Simulation summary

## Ba3SrAg4As2Sb2 (space group Cm, no. 8)
DFT-r2SCAN results
formation energy: -0.92 eV per atom

## hafnium sulfide (HfS) (space group I41md, no. 109)
DFT-HSE06 results
remark: doubtful: it includes the strain energy of another functional's geometry
formation energy: -1.66 eV per atom

## NaHClBr (space group Cm, no. 8)
DFT (LDA) results
remark: doubtful: it includes the strain energy of another functional's geometry
formation energy: -1.22 eV per atom

## scandium telluride (Sc2Te3) (space group R-3c, no. 167)
DFT-HSE06 results
formation energy: -1.43 eV per atom

## La3As2S (space group P-3m1, no. 164)
DFT-PBEsol results
formation energy: -1.79 eV per atom

## KNi2Sb2P2 (space group Immm)
DFT-PBEsol results
formation energy: -0.26 eV per atom

## neptunium iron germanide (NpFe2Ge2) (space group I4/mmm, no. 139)
DFT (LDA) results
formation energy: -0.13 eV per atom

## Y6Ga6Se2S (space group C2/m)
DFT-r2SCAN results
formation energy: -1.37 eV per atom

## V18CuNi2P3 (space group P3)
DFT-HSE06 results
remark: doubtful: it includes the strain energy of another functional's geometry
formation energy: -0.40 eV per atom

## intermetallic Sr8Pd5Au (space group I-4, no. 82)
PET-MAD-S 1.6 (machine-learned potential) results
formation energy: -0.54 eV per atom

## tin tantalum niobium oxide (SnTaNbO6) (space group Cm, no. 8)
MACE-MPA-0 (machine-learned potential) results
formation energy: -2.55 eV per atom

## intermetallic LaYGa2Al2 (space group P-3m1, no. 164)
DFT (LDA) results
remark: doubtful: it includes the strain energy of another functional's geometry
formation energy: -0.62 eV per atom